| Formula | Symmetry | Method | Remark | Result |
|---|---|---|---|---|
| Br₃CaCl₃SbTl | P1, #1 | MVS | - | harmonic average of the effective mass of holes over crystal directions 1.334 m₀ |
| AsBe₂Ge₂P₃ | C2, #5 | mBEEF | - | harmonic average of the effective mass of holes over crystal directions 0.255 m₀ |
| Mg₅SSe₂Te₃Zn | Pm, #6 | r2SCAN-L | - | harmonic average of the effective mass of holes over crystal directions 0.757 m₀ |
| Be₂SeTe | I-42d, #122 | OFR2 | - | harmonic average of the effective mass of holes over crystal directions 0.423 m₀ |
| BaI₆KRbSr | R3, #146 | DFT-PBEsol | - | harmonic average of the effective mass of holes over crystal directions 0.937 m₀; Voigt–Reuss–Hill shear modulus 3.54 GPa; aggregate Young's modulus Y (VRH) 9.76 GPa; elastic stiffness constant C11 20.01 GPa; elastic stiffness constant C12 13.50 GPa; elastic stiffness constant C13 11.04 GPa |
| BrLi₄N | R-3m, #166 | LAK | doubtful | harmonic average of the effective mass of holes over crystal directions 1.104 m₀ |
| MgSe₃Te₂Zn₄ | P1, #1 | DFT (LDA) | - | harmonic average of the effective mass of holes over crystal directions 0.247 m₀ |
| Al₂In₂SSe₃ | Cm, #8 | DFT (LDA) | - | harmonic average of the effective mass of holes over crystal directions 0.299 m₀; Voigt–Reuss–Hill shear modulus 16.88 GPa; aggregate Young's modulus Y (VRH) 42.63 GPa; ω_max(Γ) of the simulation cell 383.2 cm^-1; Poisson's ratio (Voigt–Reuss–Hill average) 0.263 |
| Pb2CaSnTe4 | P2/m | AM05 | doubtful | harmonic average of the effective mass of holes over crystal directions 0.081 m₀ |
| Cd₂Mg₂S₃Te | R3m, #160 | DFT-r2SCAN | - | harmonic average of the effective mass of holes over crystal directions 0.348 m₀ |
| CsLiO₄Te | F-43m, #216 | r2SCAN+D4 | doubtful | harmonic average of the effective mass of holes over crystal directions 2.492 m₀ |
| Cd₃S₃SeZn | Pm, #6 | mBJ | - | harmonic average of the effective mass of holes over crystal directions 0.621 m₀ |
| BaBr₃Cs | R-3c, #167 | TASK | doubtful | harmonic average of the effective mass of holes over crystal directions 2.145 m₀ |
| AsCs₄Na₂P | P-6m2, #187 | DFT-r2SCAN | - | harmonic average of the effective mass of holes over crystal directions 2.659 m₀ |
| Li2ZnBr4 | P-42m | DFT-PBEsol | - | harmonic average of the effective mass of holes over crystal directions 1.154 m₀; Voigt–Reuss–Hill shear modulus 5.95 GPa; aggregate Young's modulus Y (VRH) 15.70 GPa; elastic stiffness constant C11 19.77 GPa; elastic stiffness constant C12 8.61 GPa |
| Cl₈Hf₃Zr | R3m, #160 | rVV10 | - | harmonic average of the effective mass of holes over crystal directions 0.608 m₀; Voigt–Reuss–Hill shear modulus 24.55 GPa; aggregate Young's modulus Y (VRH) 61.71 GPa; elastic stiffness constant C11 142.0 GPa; elastic stiffness constant C12 26.49 GPa; elastic stiffness constant C13 14.76 GPa |
| LuO₇ScSi₂ | C2, #5 | DFT-PBEsol | - | harmonic average of the effective mass of holes over crystal directions 3.038 m₀; Voigt–Reuss–Hill shear modulus 68.07 GPa; aggregate Young's modulus Y (VRH) 178.4 GPa; Poisson's ratio (Voigt–Reuss–Hill average) 0.311; aggregate compressional wave velocity VP 7.103 km/s |
| AlN₂Y | P3m1, #156 | SCAN | - | harmonic average of the effective mass of holes over crystal directions 1.803 m₀ |
| AsBiO₆RaSr | R3, #146 | DFT-PBEsol | - | harmonic average of the effective mass of holes over crystal directions 0.961 m₀; elastic stiffness constant C11 180.6 GPa; elastic stiffness constant C12 114.2 GPa; elastic stiffness constant C13 94.58 GPa; elastic stiffness constant C33 212.7 GPa |
| HgHI | P1 | rVV10 | doubtful | harmonic average of the effective mass of holes over crystal directions 1.621 m₀ |
| BaSiSr | F-43m, #216 | MS-PBEl | doubtful | harmonic average of the effective mass of holes over crystal directions 0.705 m₀ |
| Cs₂InO₄Tl | P2/m, #10 | TASK | doubtful | harmonic average of the effective mass of holes over crystal directions 1.201 m₀ |
| MgZn2STeSe | C2 | optB88-vdW | - | harmonic average of the effective mass of holes over crystal directions 0.340 m₀ |
| AsO₃Y | R3m, #160 | LAK | doubtful | harmonic average of the effective mass of holes over crystal directions 2.915 m₀ |